Computed values

Li2BaMnV2O8 (P-3); r2SCAN+U; mean Bader effective charge QB of Li: 0.90 e; mean Bader effective charge QB of Ba: 1.62 e; mean Bader effective charge QB of Mn: 1.63 e; mean Bader effective charge QB of V: 2.24 e; mean Bader effective charge QB of O: -1.19 e
Ca3RhIn3Ge2 (P-62m); r2SCAN; Drude plasma energy ħΩ_p: 3.51 eV; root-mean-square Fermi velocity: 4.16 ×10⁵ m/s; product of electrical resistivity ρ and carrier mean free path λ: 19.6 ×10⁻¹⁶ Ω m²; minimum unscreened plasma frequency: 3.41 eV; highest plasma frequency ωp in any direction: 3.56 eV; best-axis ρλ: 17.8 ×10⁻¹⁶ Ω m²
Zr2V4Ge3C3 (C2/c); r2SCAN; mean Zr Bader volume: 12.9 Å³; mean V Bader volume: 9.4 Å³; mean Ge Bader volume: 19.7 Å³; mean C Bader volume: 11.8 Å³
C5H5AgClN3O3 (P21212); r2SCAN+rVV10; per-atom electron population of the occupied N(2p) states: 3.2; VBM-referenced center of mass of the occupied N 2p partial DOS: -6.39 eV; per-atom electron population of the occupied H(1s) states: 0.6; VBM-referenced center of mass of the occupied H 1s partial DOS: -6.98 eV; per-atom electron population of the occupied Cl(3p) states: 5.0; VBM-referenced center of mass of the occupied Cl 3p partial DOS: -4.11 eV